| Formula | Space group | Method | Result |
|---|---|---|---|
| Fe2Ni9W | No. 123 | r2SCAN | magnetic moment 0.00 μB/atom |
| Ag2SSe2Te | No. 9 | r2SCAN+rVV10 | single-crystal elastic constant C11 43.9 GPa; single-crystal elastic constant C12 25.9 GPa; single-crystal elastic constant C13 5.6 GPa; single-crystal elastic constant C22 63.9 GPa; single-crystal elastic constant C23 20.1 GPa; single-crystal elastic constant C33 24.3 GPa |
| C14H10O5 | P-1 | r2SCAN+rVV10 | electron density-of-states effective mass 4.3 m₀; CB effective density of states at room temperature 2.2e+20 cm^-3; gap to the next-higher conduction band 0.06 eV; hole effective mass 6.0 m₀; density-of-states mass m_d* for holes 7.8 m₀; N_V (300 K) 5.4e+20 cm^-3 |
| Li3Pu2ScTe6 | No. 12 | r2SCAN+rVV10 | mean Bader atomic volume of lithium 4.3 Å³; mean Bader atomic volume of scandium 12.1 Å³; mean Bader atomic volume of plutonium 22.8 Å³; mean Bader atomic volume of tellurium 45.0 Å³ |